Relaxed structures from a DFT study of Si on Al's site at the Sb core of the 30° Shockley partial in AlSb (F-43m)

They can include metastable forms and reference structures, such as a clean host or a free molecule. Learned potentials proposed many of the starting structures, and made any amorphous part.

The defect in the dipole's cell (Al287Sb288Si, charge -3), relaxed in r2SCAN:
576
Lattice="23.3494 -21.4254 1.0394 22.1577 21.4254 -0.9375 0 0 17.4789" pbc="T T T"
Sb 13.615 10.23 -0.413
Al 16.153 11.117 -0.271
Al 31.312 11.192 -0.307
Sb 18.736 6.681 -0.23
Sb 26.323 6.681 -0.18
Al 21.262 7.565 -0.185
Al 28.836 7.579 -0.232
Sb 21.24 10.24 -0.192
Sb 28.809 10.252 -0.227
Al 23.765 11.134 -0.179
Sb 16.185 13.802 -0.237
Al 18.724 14.69 -0.152
Al 26.299 14.712 -0.154
Al 26.392 4.006 -0.127
Sb 23.776 13.808 -0.131
Sb 18.79 17.368 -0.055
Sb 26.341 17.384 -0.059
Al 21.33 18.276 -0.02
Al 29.274 -3.121 0.242
Al 14.122 -3.09 0.274
Sb 34.467 -3.914 0.411
Al 34.448 -6.621 0.516
Al 11.679 -6.679 0.575
Sb 11.643 -4.023 0.648
Sb 9.16 -7.578 0.683
Al 6.707 -3.125 0.825
Al 37.027 -3.069 0.912
Sb 6.854 -0.449 1.018
Al 4.371 0.451 1.092
Sb 44.866 -0.467 1.182
Al 42.379 0.447 1.242
Sb 4.618 3.129 1.336
Sb 37.19 -0.407 1.373
Al 7.189 3.993 1.415
Sb 7.246 6.68 1.498
Al 37.579 4.084 1.623
Sb 37.622 6.746 1.663
Al 9.807 7.513 1.679
Al 12.346 11.154 1.747
Sb 12.416 2.889 1.75
Sb 35.071 3.263 1.813
Sb 14.892 6.611 1.84
Al 32.59 7.633 1.812
Sb 32.576 10.289 1.845
Si 12.443 0.168 1.926
Al 14.919 3.903 1.909
Sb 30.099 6.685 1.943
Al 17.422 7.532 1.939
Sb 17.424 10.219 1.925
Sb 20.086 3.111 2.038
Al 30.161 4.009 2.003
Sb 22.535 6.673 2.006
Al 25.053 7.564 2.005
Sb 25.024 10.237 2.002
Al 19.957 11.116 1.99
Al 27.542 11.134 1.967
Sb 19.979 13.796 2.035
Sb 27.539 13.802 2.017
Sb 32.743 -0.453 2.115
Sb 27.657 3.109 2.062
Al 22.601 3.999 2.063
Al 22.51 14.696 2.061
Al 25.091 18.285 2.145
Sb 17.794 -0.46 2.2
Sb 25.31 -0.46 2.202
Al 20.274 0.44 2.19
Al 27.816 0.436 2.171
Sb 22.562 17.372 2.158
Sb 20.394 -18.298 2.403
Al 22.92 -17.396 2.369
Sb 22.994 -14.718 2.446
Al 22.996 -6.69 2.437
Sb 15.391 -4.028 2.447
Sb 22.937 -4.017 2.355
Al 17.886 -3.129 2.365
Al 25.455 -3.131 2.365
Al 17.977 -13.802 2.509
Al 25.526 -13.828 2.455
Sb 17.982 -11.133 2.533
Sb 25.552 -11.149 2.479
Al 28.088 -10.27 2.53
Al 20.5 -10.247 2.481
Sb 20.478 -7.576 2.454
Sb 28.078 -7.589 2.493
Al 15.439 -6.693 2.53
Sb 30.569 -4.017 2.47
Al 33.094 -3.079 2.526
Al 30.612 -6.697 2.572
Al 35.054 0.723 2.619
Sb 33.172 -11.204 2.675
Al 12.952 -10.296 2.663
Sb 12.953 -7.65 2.686
Sb 35.718 -7.568 2.732
Al 7.894 -6.711 2.887
Al 10.403 -3.131 2.91
Al 38.266 -6.71 2.977
Sb 7.903 -4.056 2.989
Sb 38.324 -4.029 3.072
Al 40.887 -3.15 3.178
Sb 3.059 -0.456 3.24
Al 8.012 0.386 3.309
Al 0.575 0.451 3.299
Sb 41.137 -0.478 3.411
Al 38.646 0.398 3.513
Sb 8.438 3.054 3.604
Sb 10.441 -0.558 3.706
Sb 38.798 3.1 3.758
Al 11.067 3.778 3.878
Sb 11.073 6.525 3.873
Al 36.371 7.624 3.87
Al 33.87 4.188 4.009
Sb 33.832 6.826 4.004
Al 13.592 7.506 3.995
Sb 13.609 10.215 3.952
Sb 16.258 3.075 4.132
Sb 18.723 6.661 4.137
Al 28.834 7.57 4.134
Sb 28.8 10.237 4.14
Al 16.145 11.115 4.097
Al 31.311 11.144 4.055
Sb 16.173 13.804 4.136
Sb 13.933 -0.467 4.244
Sb 31.429 3.11 4.175
Al 18.777 3.982 4.2
Al 26.386 3.997 4.241
Sb 26.321 6.671 4.187
Al 21.249 7.551 4.183
Sb 21.231 10.228 4.176
Al 23.756 11.123 4.19
Sb 23.764 13.797 4.236
Al 18.713 14.69 4.222
Al 26.286 14.7 4.214
Al 16.436 0.398 4.326
Al 31.523 0.413 4.324
Sb 23.877 3.106 4.259
Sb 18.771 17.368 4.328
Sb 26.32 17.371 4.31
Sb 21.539 -0.456 4.389
Sb 29.026 -0.462 4.4
Al 24.039 0.434 4.379
Al 21.31 18.277 4.357
Sb 24.159 -18.294 4.548
Al 21.661 -3.127 4.53
Al 19.143 -17.4 4.605
Al 26.705 -17.396 4.563
Sb 26.784 -14.716 4.642
Al 21.736 -13.825 4.638
Sb 24.265 -7.584 4.632
Al 19.213 -6.687 4.641
Sb 19.156 -4.018 4.56
Sb 26.736 -4.027 4.575
Al 14.109 -3.125 4.621
Al 29.26 -3.126 4.619
Sb 19.215 -14.721 4.678
Al 29.335 -13.85 4.718
Sb 29.366 -11.159 4.728
Sb 21.755 -11.148 4.664
Al 24.281 -10.26 4.661
Al 16.724 -10.245 4.729
Sb 16.704 -7.58 4.709
Al 26.793 -6.702 4.662
Sb 14.216 -11.149 4.839
Al 31.909 -10.274 4.836
Sb 31.921 -7.573 4.78
Sb 34.484 -3.915 4.775
Al 11.693 -6.834 4.898
Al 34.454 -6.624 4.881
Sb 11.695 -4.214 4.938
Sb 9.146 -7.627 5.042
Al 6.674 -3.12 5.196
Al 35.112 0.722 5.234
Al 37.066 -3.104 5.261
Sb 6.685 -0.446 5.451
Al 4.243 0.468 5.472
Sb 44.813 -0.464 5.576
Al 42.318 0.443 5.648
Sb 37.42 -0.476 5.723
Sb 4.603 3.132 5.709
Al 7.194 3.962 5.793
Sb 7.245 6.655 5.872
Al 37.604 4.086 5.962
Sb 37.631 6.746 6.034
Al 9.809 7.491 6.027
Sb 35.114 3.238 6.138
Al 12.344 11.148 6.111
Sb 12.413 3.009 6.154
Sb 14.9 6.642 6.209
Al 32.584 7.639 6.219
Sb 32.573 10.292 6.234
Al 14.936 3.951 6.28
Al 30.151 4.012 6.342
Sb 30.093 6.687 6.314
Al 17.432 7.541 6.307
Sb 17.427 10.224 6.291
Al 27.536 11.119 6.336
Sb 20.077 3.105 6.406
Sb 27.649 3.108 6.432
Al 22.595 3.991 6.432
Sb 22.529 6.666 6.374
Al 25.048 7.555 6.372
Sb 25.017 10.227 6.37
Al 19.96 11.114 6.358
Sb 19.98 13.792 6.402
Sb 27.526 13.784 6.382
Al 22.508 14.691 6.43
Sb 17.737 -0.463 6.541
Sb 32.96 -0.394 6.468
Al 12.741 0.349 6.502
Al 20.235 0.433 6.545
Sb 22.557 17.366 6.525
Al 25.081 18.28 6.512
Sb 25.281 -0.465 6.59
Al 27.776 0.435 6.57
Al 22.905 -17.395 6.743
Sb 22.932 -4.02 6.732
Al 17.877 -3.128 6.736
Al 25.449 -3.134 6.739
Sb 10.323 -0.73 6.655
Sb 20.378 -18.3 6.779
Sb 22.989 -14.717 6.817
Al 25.522 -13.825 6.828
Sb 25.552 -11.145 6.849
Sb 20.476 -7.577 6.831
Al 22.994 -6.692 6.811
Sb 15.381 -4.026 6.809
Sb 30.594 -3.996 6.833
Al 17.982 -13.799 6.878
Sb 17.982 -11.131 6.907
Al 28.09 -10.264 6.899
Al 20.499 -10.247 6.854
Sb 28.088 -7.58 6.861
Al 15.432 -6.694 6.895
Al 30.624 -6.682 6.937
Al 33.124 -3.046 6.883
Sb 33.173 -11.22 7.036
Al 12.954 -10.304 7.05
Sb 12.951 -7.661 7.073
Sb 35.713 -7.572 7.103
Al 10.424 -3.32 7.116
Al 7.881 -6.741 7.246
Sb 7.884 -4.091 7.338
Al 38.259 -6.709 7.357
Sb 38.304 -4.024 7.47
Al 40.864 -3.14 7.562
Sb 3.012 -0.464 7.63
Al 8.108 0.375 7.632
Al 0.551 0.457 7.677
Sb 41.046 -0.46 7.831
Al 38.546 0.475 7.97
Sb 8.491 3.042 7.98
Sb 38.779 3.151 8.145
Al 36.372 7.611 8.247
Al 11.081 3.868 8.288
Sb 11.073 6.585 8.256
Sb 13.613 10.23 8.323
Al 33.868 4.064 8.354
Sb 33.857 6.734 8.366
Al 13.604 7.528 8.37
Al 31.306 11.169 8.427
Sb 16.263 3.094 8.503
Sb 31.393 3.136 8.535
Sb 18.728 6.67 8.508
Al 28.831 7.568 8.507
Sb 21.234 10.232 8.547
Sb 28.801 10.238 8.51
Al 16.153 11.116 8.466
Sb 16.182 13.801 8.503
Al 31.61 0.473 8.612
Sb 23.876 3.105 8.63
Al 18.783 3.991 8.572
Al 26.387 4 8.613
Sb 26.317 6.673 8.559
Al 21.255 7.555 8.553
Al 23.759 11.126 8.56
Sb 23.767 13.801 8.606
Al 18.721 14.689 8.589
Al 26.289 14.703 8.581
Sb 13.998 -0.481 8.749
Sb 29.106 -0.454 8.733
Al 16.476 0.421 8.719
Sb 18.784 17.366 8.688
Sb 26.329 17.375 8.67
Al 21.322 18.275 8.727
Sb 21.5 -0.456 8.756
Al 24.005 0.432 8.754
Sb 24.155 -18.291 8.917
Al 26.701 -17.392 8.935
Sb 19.141 -4.017 8.934
Sb 26.747 -4.02 8.941
Al 21.649 -3.127 8.902
Al 19.141 -17.393 8.984
Sb 26.783 -14.713 9.013
Al 21.735 -13.823 9.012
Sb 21.758 -11.146 9.035
Al 24.284 -10.258 9.032
Sb 24.271 -7.581 9.002
Al 19.202 -6.688 9.014
Al 26.8 -6.696 9.029
Al 14.113 -3.146 8.996
Al 29.274 -3.122 8.981
Sb 19.213 -14.715 9.052
Al 29.335 -13.85 9.084
Sb 29.365 -11.16 9.094
Al 16.715 -10.247 9.102
Sb 16.689 -7.578 9.083
Sb 31.918 -7.576 9.146
Sb 34.467 -3.916 9.149
Sb 14.207 -11.153 9.229
Al 31.909 -10.278 9.196
Al 11.684 -6.77 9.259
Al 34.448 -6.625 9.252
Sb 11.666 -4.136 9.299
Sb 9.148 -7.606 9.409
Al 6.691 -3.131 9.561
Al 37.027 -3.07 9.652
Sb 6.758 -0.455 9.785
Al 4.293 0.457 9.805
Sb 44.841 -0.47 9.957
Al 42.362 0.446 10
Sb 37.193 -0.408 10.115
Sb 4.617 3.128 10.069
Al 7.207 3.961 10.154
Sb 7.249 6.658 10.234
Al 37.579 4.085 10.37
Sb 37.622 6.747 10.419
Al 9.801 7.523 10.409
Sb 12.431 3.038 10.533
Al 12.347 11.157 10.483
Sb 35.071 3.264 10.556
Sb 14.91 6.662 10.582
Al 32.591 7.639 10.554
Sb 32.574 10.297 10.588
Sb 10.281 -0.621 10.664
Al 14.949 3.974 10.656
Al 30.162 4.012 10.743
Sb 22.532 6.671 10.746
Sb 30.1 6.689 10.684
Al 17.442 7.554 10.68
Al 25.052 7.562 10.744
Sb 17.433 10.236 10.665
Sb 25.023 10.235 10.741
Al 19.966 11.125 10.73
Al 27.542 11.132 10.704
Sb 27.539 13.799 10.749
Sb 20.079 3.11 10.778
Sb 27.659 3.11 10.801
Al 22.597 3.996 10.802
Sb 19.986 13.803 10.775
Al 22.517 14.7 10.802
Sb 17.729 -0.453 10.944
Sb 25.314 -0.46 10.933
Sb 32.746 -0.454 10.855
Al 12.673 0.371 10.91
Al 20.23 0.438 10.928
Al 27.82 0.437 10.906
Sb 22.573 17.375 10.898
Al 25.106 18.287 10.882
Sb 20.389 -18.299 11.147
Al 22.912 -17.393 11.114
Sb 22.936 -4.018 11.096
Al 17.866 -3.123 11.112
Al 25.454 -3.131 11.104
Sb 22.992 -14.716 11.188
Al 25.524 -13.826 11.2
Sb 25.552 -11.148 11.22
Al 20.499 -10.248 11.223
Sb 20.477 -7.576 11.197
Sb 28.079 -7.588 11.23
Al 22.996 -6.69 11.178
Sb 15.369 -4.022 11.197
Sb 30.571 -4.019 11.207
Al 17.976 -13.8 11.253
Sb 17.981 -11.131 11.277
Al 28.088 -10.267 11.266
Al 15.421 -6.687 11.273
Al 30.614 -6.699 11.307
Al 33.094 -3.08 11.265
Sb 33.171 -11.197 11.409
Al 12.939 -10.251 11.425
Al 10.399 -3.115 11.448
Al 35.056 0.724 11.361
Sb 12.917 -7.592 11.46
Sb 35.718 -7.566 11.471
Al 7.895 -6.721 11.617
Al 38.267 -6.709 11.717
Sb 7.914 -4.072 11.703
Sb 38.324 -4.028 11.814
Al 40.887 -3.15 11.923
Al 8.229 0.399 11.935
Sb 3.083 -0.456 12.002
Al 0.593 0.45 12.059
Sb 41.133 -0.48 12.169
Al 38.642 0.395 12.262
Sb 8.496 3.07 12.348
Sb 38.799 3.095 12.501
Sb 11.077 6.61 12.626
Al 36.364 7.648 12.617
Al 11.08 3.9 12.65
Sb 33.831 6.834 12.747
Al 13.61 7.54 12.744
Sb 13.617 10.241 12.695
Al 33.87 4.194 12.75
Al 16.155 11.13 12.839
Al 31.32 11.171 12.797
Sb 16.266 3.106 12.877
Sb 31.43 3.114 12.915
Al 18.79 3.994 12.946
Sb 18.732 6.673 12.88
Sb 26.327 6.679 12.927
Al 21.258 7.56 12.925
Al 28.839 7.585 12.874
Sb 21.24 10.237 12.916
Sb 28.809 10.255 12.88
Al 23.766 11.132 12.931
Sb 16.18 13.816 12.876
Sb 23.882 3.11 12.996
Al 26.39 4.004 12.979
Sb 23.78 13.807 12.976
Al 18.722 14.697 12.964
Al 26.305 14.711 12.953
Sb 26.353 17.383 13.043
Sb 13.938 -0.468 13.129
Sb 21.549 -0.454 13.103
Sb 29.028 -0.462 13.136
Al 16.434 0.434 13.112
Al 24.047 0.437 13.104
Al 31.525 0.416 13.062
Sb 18.783 17.374 13.069
Al 21.325 18.28 13.099
Sb 24.166 -18.294 13.286
Al 19.142 -17.401 13.348
Al 26.714 -17.4 13.3
Sb 19.147 -4.015 13.299
Sb 26.739 -4.026 13.312
Al 21.656 -3.125 13.267
Sb 19.217 -14.721 13.419
Sb 26.788 -14.718 13.382
Al 21.737 -13.826 13.381
Al 29.337 -13.844 13.446
Sb 21.758 -11.148 13.404
Al 24.283 -10.259 13.401
Sb 24.268 -7.583 13.371
Al 19.206 -6.684 13.379
Al 26.795 -6.701 13.4
Al 14.092 -3.126 13.381
Al 29.262 -3.126 13.357
Sb 29.366 -11.155 13.461
Al 16.719 -10.236 13.47
Sb 16.694 -7.572 13.451
Sb 31.921 -7.57 13.518
Sb 34.483 -3.914 13.515
Sb 14.204 -11.116 13.594
Al 31.909 -10.27 13.574
Al 11.647 -6.645 13.646
Al 34.454 -6.623 13.621
Sb 11.591 -3.976 13.679
Sb 9.152 -7.594 13.784
Al 6.724 -3.135 13.928
Al 37.064 -3.105 14.002
Al 35.107 0.724 13.976
Sb 6.913 -0.462 14.107
Al 4.421 0.45 14.167
Sb 44.835 -0.463 14.332
Al 42.335 0.443 14.397
Sb 4.637 3.129 14.436
Sb 37.411 -0.477 14.468
Al 7.207 3.995 14.514
Sb 7.251 6.683 14.6
Al 37.603 4.085 14.699
Sb 37.632 6.745 14.765
Al 9.807 7.526 14.788
Sb 12.416 3.047 14.89
Sb 35.113 3.24 14.877
Al 12.348 11.16 14.858
Al 14.944 3.97 15.028
Sb 14.908 6.66 14.955
Al 17.441 7.554 15.05
Al 32.587 7.656 14.96
Sb 17.435 10.236 15.032
Sb 32.574 10.313 14.977
Sb 20.093 3.114 15.147
Al 30.153 4.021 15.08
Sb 22.54 6.677 15.115
Sb 30.097 6.698 15.053
Al 25.059 7.569 15.111
Sb 25.031 10.243 15.111
Al 19.968 11.124 15.098
Al 27.55 11.143 15.077
Sb 19.992 13.801 15.141
Sb 27.552 13.813 15.126
Sb 32.956 -0.394 15.209
Sb 27.652 3.113 15.17
Al 22.607 4.002 15.172
Al 22.523 14.701 15.169
Al 25.117 18.29 15.249
Sb 17.8 -0.454 15.267
Sb 25.286 -0.462 15.321
Al 12.644 0.385 15.305
Al 20.285 0.441 15.268
Al 27.78 0.438 15.305
Sb 22.584 17.376 15.263
Sb 20.386 -18.3 15.518
Al 22.915 -17.398 15.482
Al 22.995 -6.69 15.547
Sb 22.934 -4.018 15.465
Al 17.87 -3.121 15.474
Al 25.451 -3.132 15.476
Sb 22.994 -14.719 15.558
Al 17.983 -13.798 15.616
Al 25.527 -13.827 15.568
Sb 17.985 -11.13 15.642
Sb 25.555 -11.147 15.589
Al 28.092 -10.262 15.636
Al 20.501 -10.247 15.591
Sb 20.478 -7.576 15.564
Sb 28.089 -7.579 15.599
Al 15.424 -6.68 15.639
Sb 15.368 -4.017 15.565
Sb 30.594 -3.995 15.573
Al 33.123 -3.045 15.623
Al 30.624 -6.681 15.677
Sb 33.173 -11.195 15.784
Al 12.931 -10.219 15.787
Sb 12.907 -7.551 15.814
Sb 35.716 -7.563 15.845
Al 7.909 -6.698 15.994
Al 10.43 -3.072 15.966
Al 38.262 -6.705 16.098
Sb 7.936 -4.042 16.091
Sb 38.308 -4.021 16.209
Al 40.869 -3.138 16.3
Sb 3.138 -0.452 16.342
Al 8.168 0.437 16.327
Al 0.642 0.449 16.401
Sb 10.562 -0.524 16.618
Sb 41.045 -0.46 16.568
Al 38.545 0.475 16.708
Sb 8.464 3.101 16.713
Sb 38.782 3.151 16.88
Al 11.071 3.862 17.031
Sb 11.074 6.584 17.003
Al 36.37 7.616 16.968
Al 33.867 4.066 17.091
Sb 33.856 6.736 17.101
Al 13.602 7.526 17.118
Sb 16.287 3.106 17.238
Sb 31.392 3.137 17.273
Al 18.799 4.006 17.311
Sb 14.149 -0.438 17.4
Al 31.606 0.473 17.352
Sb 23.883 3.11 17.37
Sb 21.526 -0.454 17.49
Sb 29.101 -0.452 17.474
Al 16.592 0.446 17.453
Al 24.023 0.436 17.491
Al 21.656 -3.125 17.636
Sb 24.175 -18.294 17.652
Al 19.145 -17.394 17.721
Al 26.72 -17.402 17.666
Sb 26.792 -14.72 17.749
Al 21.738 -13.823 17.749
Sb 24.271 -7.58 17.739
Al 19.206 -6.688 17.746
Sb 19.149 -4.018 17.662
Sb 26.747 -4.019 17.68
Sb 19.216 -14.715 17.789
Al 29.338 -13.843 17.819
Sb 29.365 -11.154 17.834
Sb 21.76 -11.146 17.772
Al 24.285 -10.257 17.769
Al 16.718 -10.248 17.836
Sb 16.695 -7.581 17.813
Al 26.8 -6.697 17.768
Sb 14.206 -11.147 17.932
Al 31.909 -10.271 17.946
Sb 31.917 -7.57 17.891
